DFT results

| Formula | Symmetry | Case | Functional | Remark | Surface energy [J/m2] |
|---|---|---|---|---|---|
| In3Al2PAs4 | Imm2, no. 44 | (100) slab, 6.2-Å-thick slab | r2SCAN | - | 0.74 |
| Y2Nb2C3 | C2/m, no. 12 | (110) slab, 9.7-Å-thick slab | HISS+SOC | doubtful: it includes the strain energy of another functional's geometry | 2.14 |
| Zr3PtNi2Zn3 | P-62m, no. 189 | (10-10) slab, 18.0-Å-thick slab | r2SCAN+rVV10 | - | 2.45 |
| BaBi5 | Immm | (100) surface, 10.1 Å film | r2SCAN+SOC | doubtful: it includes the strain energy of another functional's geometry | 0.28 |
| LaPtAlSi2 | I4mm | (100) surface, 10.9 Å film | r2SCAN+SOC | - | 1.07 |
| Ta2MoN3 | Pmc21, no. 26 | (010) slab, 8.9-Å-thick slab | PET-MAD-S 1.6 (machine-learned potential) | - | 3.00 |
| Ba2AuO2I | R-3m | (11-20) surface, 8.7 Å film | sX-LDA | doubtful: it includes the strain energy of another functional's geometry | 0.47 |
| GST124 | R-3m, no. 166 | (10-11) slab, 3.7-Å-thick slab | PBEsol | - | 0.43 |
| Au4Ag5 | I4/mmm, no. 139 | (110) slab, 6.1-Å-thick slab | WC | doubtful: it includes the strain energy of another functional's geometry | 1.18 |
| Mo5Ir4Ni | P4/mmm, no. 123 | (101) slab, 10.8-Å-thick slab | HSE06 | doubtful: it includes the strain energy of another functional's geometry | 3.23 |
| Pd4Te | P-421c, no. 114 | (110) slab, 11.4-Å-thick slab | PET-OMat-S (machine-learned potential) | - | 0.67 |
| Fe3Co4 | I4/mmm, no. 139 | (001) slab, 9.8-Å-thick slab | PBEsol | - | 2.75 |